Calculated properties

When GaAl₂B₂Sb₅ in R3m (R3m configuration, 10% heteroatomic pairs) is calculated with r2SCAN, the volume is 24.8 Å³/atom.

We ran HSE06 on IrRu₈ in I4/mmm and found that its volume is 13.3 Å³/atom.

When Sr₂YO₃F in P4/nmm is calculated with SevenNet-0+D3(BJ) (machine-learned potential), the volume is 17.3 Å³/atom.

When nitrogen (N) in P1̄ (under uniaxial strain of -0.75% in the [010] direction) is calculated with MACE-MPA-0+D3(BJ) (machine-learned potential), the volume is 23.4 Å³/atom.

We ran SevenNet-0 (machine-learned potential) on TaAl₈ in I4/mmm and found that its volume is 16.1 Å³/atom.

We ran r2SCAN on vacancy-ordered double perovskite Cs2HfBr6 in Fm-3m and found that its volume is 36.7 Å³/atom.

We ran PBEsol on Mn₃Pt in Pm3̄m (parallel magnetic moments) and found that its volume is 11.6 Å³/atom.

When TiTaNiGe5 in P4/mmm is calculated with HSE12, the volume is 15.3 Å³/atom.

When ScRh₄Ga₃ in Pmmm is calculated with PET-OMat-S (machine-learned potential), the volume is 14.6 Å³/atom.

When Sc₂TiLaO₆ in R3 is calculated with PBEsol, the volume is 12.3 Å³/atom.

We ran PET-OMat-S (machine-learned potential) on Pb₂CdSnTe₄ in R3m (under uniaxial strain of -1.5% in the [0001] direction) and found that its volume is 33.0 Å³/atom.

When Na₂TaBiO₆ in R3 is calculated with r2SCAN, the volume is 12.4 Å³/atom.